Task: estimate the r2SCAN+rVV10 result for AlInP2(112) [P-4m2] [zincblende (110)] with a LiZnN(110) [F-43m] overlayer, lattice match 2.
Answer: work of interfacial separation 1.20 J m-2, closest atomic contact across the interface 1.85 Å and interface dipole -1.44 eV

Q: What does r2SCAN+rVV10 with HSE06 band edges give for Cu2MgSiSe4(010) [Pmn21] grown on CuGaSe2(101) [I-42d]?
A: The barrier height for holes going from Cu2MgSiSe4 to CuGaSe2 is -0.308 eV and the barrier height for electrons going from CuGaSe2 to Cu2MgSiSe4 is 0.445 eV.

Q: What does DFT-r2SCAN give for B2 YRh (Pm-3m)?
A: The crystal density is 7.99 g/cc, the signed distance to the hull of all other phases (positive above) is -81 meV per atom, the atomisation energy per atom is 5.65 eV/atom and the D(EF) is 0.44 per eV per atom.

Q: What does r2SCAN with HSE06 band edges give for a NbSi2/InGaP2(110) stack (remark: this method failed a lab check: a barrier's change between two contacts on one III–V crystal; this method failed a lab check: a barrier's change between two nitrides or other such compounds on Si or Ge)?
A: The electron Schottky barrier is 0.850 eV and the hole Schottky barrier is 0.884 eV.

Task: estimate the r2SCAN+rVV10 with HSE06 band edges result for Fd-3m ZnAl2O4(110) on Fm-3m PbTe(110).
Answer: barrier height for holes going from ZnAl2O4 to PbTe -2.66 eV and barrier height for electrons going from PbTe to ZnAl2O4 3.00 eV

Task: estimate the r2SCAN+rVV10 with HSE06 band edges result for Pnma BaCl2(001) on P4mm BaTiO3(100).
Answer: barrier height for holes going from BaCl2 to BaTiO3 -0.273 eV and barrier height for electrons going from BaTiO3 to BaCl2 2.69 eV

Q: What does r2SCAN+rVV10 give for Li3Sb(110) [Fm-3m] with a GaAs(110) [F-43m] overlayer?
A: The work of interfacial separation is 0.821 J m-2, the closest atomic contact across the interface is 2.56 Å and the interface dipole is 0.589 eV.

Task: estimate the r2SCAN+rVV10 with HSE06 band edges result for R-3c ScBO3(10-14) on P42/mnm TiO2(100).
Answer: barrier height for holes going from ScBO3 to TiO2 -0.220 eV and barrier height for electrons going from TiO2 to ScBO3 2.72 eV

Q: What does r2SCAN+rVV10 with HSE06 band edges give for Fm-3m MgO(100) on Pm-3m BaSnO3(100)?
A: The barrier height for holes going from MgO to BaSnO3 is 0.159 eV and the barrier height for electrons going from BaSnO3 to MgO is 4.27 eV.

Q: What does r2SCAN+rVV10 give for Ir(111) on LaAlO3(10−14) (rhombohedral perovskite structure) (remark: this method failed a lab check: a work of adhesion's change between two substrates)?
A: The work of separation (WoS) is 1.36 J m-2, the adhesion energy Wad (capped at twice the metal's surface energy) is 1.36 J m-2 and the contact angle θ is 122 degrees.

Task: estimate the r2SCAN with hybrid band edges result for the GaN–a-Si0.7Y0.3O1.85 interface (remark: a learned potential made the glass).
Answer: valence-band offset ΔEv (barrier for holes from GaN into Si0.7Y0.3O1.85) 1.41 eV

Q: What does r2SCAN+rVV10 give for K2Se3(100) [Cmc21] with a CdSe(110) [F-43m] overlayer?
A: The work of interfacial separation is 0.554 J m-2, the closest atomic contact across the interface is 2.69 Å and the interface dipole is 0.584 eV.

Task: estimate the r2SCAN+rVV10 result for the Bi2Te3 monolayer/TaC(100) interface.
Answer: unrelaxed W_sep 0.661 J m-2, interlayer distance 3.04 Å, contact work function 3.64 eV and vacuum level (VL) shift due to the added sheet 0.514 eV

Task: estimate the r2SCAN+rVV10 with HSE06 band edges result for MgRh2O4(100) [Fd-3m] grown on MgSe(100) [Fm-3m].
Answer: barrier height for holes going from MgRh2O4 to MgSe -0.202 eV and barrier height for electrons going from MgSe to MgRh2O4 0.378 eV

Task: estimate the r2SCAN+rVV10 with HSE06 band edges result for a PtIn2(111) [Fm-3m] contact on AlSb(111)B [F-43m], lattice match 2 (remark: this method failed a lab check: a barrier's change between two metals on one substrate).
Answer: electron Schottky barrier 1.41 eV and hole Schottky barrier 0.142 eV

Q: What does r2SCAN+rVV10 give for Mg(0001) [P63/mmc] with a TiAl3(101) [I4/mmm] overlayer, lattice match 3?
A: The work of interfacial separation is 1.97 J m-2, the closest atomic contact across the interface is 2.68 Å and the Φ(TiAl3) − Φ(Mg) is 0.578 eV.

Q: What does DFT-r2SCAN give for intermetallic Cu13Ag7 (P1)?
A: The average volume per atom is 13.6 Å3/atom.

Task: estimate the r2SCAN+rVV10 with HSE06 band edges result for ScAlN2(010) [Pmc21] [wurtzite (10-10)] grown on ZrO2(001) [P42/nmc].
Answer: barrier height for holes going from ScAlN2 to ZrO2 2.39 eV and barrier height for electrons going from ZrO2 to ScAlN2 0.904 eV

Task: estimate the HSE06+SOC result for the Hg0.6875Mg0.3125Se0.1875Te0.8125/CdTe heterojunction grown on CdTe(001).
Answer: barrier height for electrons going from Hg0.6875Mg0.3125Se0.1875Te0.8125 to CdTe 0.671 eV, barrier height for holes going from Hg0.6875Mg0.3125Se0.1875Te0.8125 to CdTe 0.148 eV, calculated Eg(Hg0.6875Mg0.3125Se0.1875Te0.8125) 0.448 eV and calculated Eg(CdTe) 1.27 eV

Q: What does r2SCAN+rVV10 give for GaSb(110) [F-43m] with a WS2(0001) [P63/mmc] overlayer, lattice match 3?
A: The work of interfacial separation is 0.221 J m-2, the closest atomic contact across the interface is 3.35 Å and the interface dipole is 0.127 eV.

Q: What does DFT-r2SCAN give for Zr2GeTe (R3m)?
A: The B0 is 102 GPa.

Q: What does r2SCAN+rVV10 give for I4/mcm CuAl2(110) on I-42d AgInS2(110), fit 2?
A: The closest atomic contact across the interface is 2.25 Å and the interface dipole is -0.291 eV.

Task: estimate the r2SCAN+rVV10 with HSE06 band edges result for CaO(100) [Fm-3m] grown on CaPtF6(12-32) [R-3].
Answer: barrier height for holes going from CaO to CaPtF6 2.54 eV and barrier height for electrons going from CaPtF6 to CaO 3.20 eV

Task: estimate the r2SCAN+rVV10 result for RuTe2(100) [Pa-3] with a Sr2TiO4(001) [I4/mmm] overlayer.
Answer: work of interfacial separation 0.413 J m-2, closest atomic contact across the interface 3.17 Å and interface dipole -0.861 eV